Simulation summary

Q: What does DFT-r2SCAN give for Cd4S2SeTe (space group C2)?
A: The computed band gap is 1.2 eV.

Q: What does DFT-PBEsol give for Ag3Mn3VS8 (space group R-3m) (+1.5% biaxial strain in the (0001) plane)?
A: The strain normal to the (0001) plane is -1.629 %.

Q: What does DFT-r2SCAN give for MnPt2Sb (space group Fm-3m)?
A: The lowest optical phonon at the zone centre (negative if imaginary) is 59.36 cm⁻¹.

Task: estimate the BEEF-vdW result for Ga4Ir3Ni (space group Im-3m).
Answer: volume 14 Å³ per atom

Task: estimate the DFT-PBEsol result for AlHg2LiSe4 (space group I-42m).
Answer: mean electron mass 0.10 electron masses

Q: What does MS-B86bl give for GdInS2 (space group R-3m)?
A: The mean electron mass is 2.10 electron masses.

Q: What does DFT-PBEsol give for Hf3TiC3N (space group Amm2)?
A: The volume is 12 Å³ per atom.

Task: estimate the N12 result for CuDy2O4 (space group I4/mmm).
Answer: density of states within about 0.2 eV of the Fermi level 0.574 states/eV per atom, spin polarisation near the Fermi level -84.67 % and largest spin moment on one atom 4.773 μB

Q: What does MS-B86bl give for Mn3Pt (space group P-4m2) ((100) in-plane biaxial strain of +1.5%)?
A: The net moment is 0.0 μB per atom.

Task: estimate the SG4 result for Ag3AlGa2S6 (space group P31c) (+2.4% uniaxial strain along [11-20]).
Answer: hole mass (harmonic mean over directions) 0.684 m_e

Q: What does PET-OMAD-S (machine-learned potential) give for InN3W (space group Pmc21) ((001) in-plane biaxial strain of +3%)?
A: The energy relative to the unstrained cell is 15.94 meV/atom and the mean in-plane stress, positive in tension is 6.029 GPa.

Task: estimate the DFT-PBEsol result for CaMgPd2Si2 (space group P-3m1) (+1% [11-20] uniaxial strain).
Answer: volume 18 Å³ per atom